Compound, Symmetry, Case, Theory, Fraction of bulk bonds broken in the ideal cut (bond cutoff 3.49 Å) [%], Fraction of undercoordinated atoms in the ideal bulk-cut structure [%]
cubic Nb3Al, Pm-3n, "isolated [100] nanowire with a diameter of 0.83 nm, made, 16 atoms per repeat, as Al4Nb12", r²SCAN, 35, 88